ScNbN2 (space group R3m) by r2SCAN => volume 11.0 Å³/atom
CsAgMg2Te3 (space group Ama2) by r2SCAN+rVV10 => volume 35.5 Å³/atom
CaGe2P2 (space group R-3m) by r2SCAN => volume 20.7 Å³/atom
NiSiS (space group Pca21) by r2SCAN+rVV10 => volume 13.8 Å³/atom